Computed values

[RPBE] diffusion of the interstitial O along the coincidence interface of tetragonal MoSi2(110) with Ti-terminated TiN(111), matched at 4:9 surface cells, rotated by 0.1°, TiN strained by 0.9% and 0.6% (remark: the same calculation in r2SCAN missed its lab check; an idealized interface): segregation energy referenced to the identical defect in bulk MoSi₂ (negative values favor segregation) = -3.44 eV